Calculated properties

r²SCAN predicts that an O atom (bonded to 1 In and 2 Ga; 2.88 Å from the defect) at interstitial H (charge -1; as H on metal; nearest metals Ga at 1.9 Å, In at 1.9 Å, Ga at 3.2 Å, Ga at 3.2 Å and Ga at 3.4 Å) in amorphous InGaZnO4 (remark: such values missed their lab check; a learned potential made the glass; usually not the lowest form at this charge; includes a lasting rearrangement of the glass) has a ¹⁷O quadrupolar coupling constant C_Q of 5.89 MHz and an EFG tensor asymmetry of 0.28.